DFT results

With r²SCAN+D3(BJ), we obtain for VSCl [#12] (uniaxial strain ε = -2.4% along [010]) an energy relative to the unstrained cell of 5.909 meV/atom and a uniaxial stress, positive in tension of -3.781 GPa.
With r2SCAN, we obtain for ordered Cd0.25Hg0.75S [#215] ((110) plane strained biaxially by +3%, remaining dimensions unchanged) an energy relative to the unstrained cell of 17.42 meV/atom and a mean in-plane stress, positive in tension of 3.474 GPa.
With rVV10, we obtain for C4F6 [#166] ((0001) plane strained biaxially by +3%, remaining dimensions unchanged) an energy relative to the unstrained cell of 1.416 meV/atom and a mean in-plane stress, positive in tension of 0.496 GPa.
With MACE-MPA-0 (machine-learned potential), we obtain for ordered Zr0.5Ti2.5S4 [#65] (+3% uniaxial deformation along [001], cell otherwise fixed) an energy relative to the unstrained cell of 5.820 meV/atom and a uniaxial stress, positive in tension of 3.635 GPa.